A defect pair of O-site C and O-site F in beta-gallium oxide (charge 0, spin 1/2, on the O site with 3 Ga at a mean 1.91 Å and the O site with 3 Ga at a mean 1.87 Å, about C1 symmetry, nucleus: Ga with 3 O at 1.87 to 1.91 Å and 1 C at 1.89 Å, 1.89 Å from the atom with the most spin) was studied in r2SCAN on HSE06 geometries (remark: this charge is never the stable one; the isotropic part lacks core polarization; in a test radical the isotropic part was over 25% off the all-electron value), where its ⁶⁹Ga isotropic hyperfine coupling equals -192 MHz and its axial hyperfine coupling constant b of ⁶⁹Ga (with A∥ = a + 2b) equals 6.78 MHz.
Within r2SCAN on HSE06 geometries, a defect pair of N-site F and the Ga vacancy in hexagonal gallium nitride (charge +2, spin 3/2, about Cs symmetry, nucleus: Ga with 4 N at 1.93 to 1.94 Å, 1.93 Å from the atom with the most spin) (remark: a state with opposed spins is lower; the ground state is unsure; the isotropic part lacks core polarization; in a test radical the isotropic part was over 25% off the all-electron value) is found to have a ⁶⁹Ga isotropic hyperfine coupling of -37.0 MHz and an axial hyperfine coupling constant b of ⁶⁹Ga (with A∥ = a + 2b) of -0.24 MHz.